Calculations on the vacancy–Mo complex (Va_S–Mo_W) in tungstenite (WS₂) (No. 194) (2H polytype, at the measured lattice, charge 0, atom: Mo with 5 S at 2.37 to 2.40 Å and 2 W at 3.03 Å, part of the defect) with r2SCAN ΔSCF (remark: such values missed their lab check, which had only other elements) yield a Mo 3d core-level binding energy shift relative to substitutional Mo on the W site in charge state 0 of -0.10 eV, an initial-state contribution to the Mo 3d core-level shift relative to substitutional Mo on the W site in charge state 0 of -0.02 eV and a Mo 3d XPS shift due to final-state effects (referenced to molybdenum substituting for tungsten in the 0 charge state) of -0.08 eV. Calculations on a Mo atom (bonded to 1 F at 2.20 Å and 5 S at 2.37 to 2.39 Å; bonded to the added F; 3.1 Å into the monolayer MoS2 from the other interface) at an S vacancy with added 2 F (charge 0; 0.8 Å into the monolayer MoS2 from the interface) in a stack of 1L MoS₂ covered by amorphous SiO₂ with r2SCAN ΔSCF on HSE06+D3(BJ) geometries (remark: atoms' shifts narrowly missed their lab check; one small model of the interface) yield a Mo 3d core-level shift vs. the average line in pristine monolayer MoS₂ of 0.39 eV. Calculations on the W–N complex (W_Mo–N_S) in 2H-MoS₂ (No. 194) (2H polytype, at the measured lattice, charge -1, atom: Mo with 1 N at 2.03 Å and 5 S at 2.41 to 2.42 Å, 2.0 Å from the defect) with HSE06 ΔSCF on r2SCAN geometries (remark: such values missed their lab check, which had only other elements) yield a binding-energy shift of the Mo 3d photoemission peak from its position in the defect-free material of -0.39 eV. Calculations on a Mo atom (bonded to 5 S at 2.36 to 2.38 Å; 2.4 Å from the defect's centre; 3.0 Å into the monolayer MoS2 from the other interface) at an S vacancy (charge 0; 1.6 Å into the monolayer MoS2 from the interface) in a stack of 1L MoS₂ covered by amorphous Al₂O₃ with PBEsol ΔSCF on HSE06+D3(BJ) geometries (remark: atoms' shifts narrowly missed their lab check; one small model of the interface) yield a Mo 3d core-level shift vs. the average line in pristine monolayer MoS₂ of -0.13 eV, an initial-state part of the Mo 3d shift (relative to the mean line inside the monolayer MoS2 without the defect) of -0.03 eV and a final-state (screening) part of the Mo 3d shift (relative to the mean line inside the monolayer MoS2 without the defect) of -0.10 eV.